Computed values

| Crystal | Space group | Theory | Remark | Result |
|---|---|---|---|---|
| Pd₂Pt₈Zr | C2/m | r2SCAN meta-GGA | - | Zr 4d orbital occupancy per atom 2.9; occupied Zr 4d band centre relative to EF -3.73 eV; Pd 4d orbital occupancy per atom 9.3; occupied Pd 4d band centre relative to EF -2.65 eV; Pt 5d orbital occupancy per atom 8.9; occupied Pt 5d band centre relative to EF -3.31 eV |
| ZrPtZn11 | C2/m | r2SCAN meta-GGA | metallic, and in good metals electrons carry most of the heat | bulk-to-shear modulus ratio 2.02; longitudinal sound velocity 4.71 km/s; transverse sound velocity 2.57 km/s; average speed of sound 2.87 km/s; characteristic Debye temperature Θ 348 K; lower limit of lattice thermal conductivity 0.91 W m⁻¹ K⁻¹ |